| Formula | Symmetry | Method | Remark | Result |
|---|---|---|---|---|
| Zn2N | Pnnm | DFT (LDA) | without LO-TO splitting | highest-frequency Γ mode without LO–TO splitting 449 1/cm |
| ZrSrP2O8 | C2/m | hybrid DFT (HSE06) | - | computed band gap E_g 5.94 eV |